- SnS-type Janus monolayer Sn2SSe having Sn–S atoms on the top face and Sn–Se atoms on the bottom face, zigzag polar variant, lattice held at that of the polar form: GGA-PBEsol (remark: not checked against measurements) energy relative to the polar form 8.37 meV per 4-atom cell
- 1L-SnSe in the SnS-type phase, at -2% biaxial strain, in a form that is relaxed from a start with the two planes slid opposite ways, and the metals close together between the chalcogens, on the polar form's lattice: LDA (remark: not checked against measurements; the gap closes, so it's sensitive to the k-mesh; it has no polar well) energy relative to the polar form 317.38 meV per 4-atom cell